A (010) slab of SnGeSi$_{4}$ (Cm) (H-passivated thin film, t = 6.0 Å) was studied in HSE, where its theoretical energy band gap equals 2.20 eV.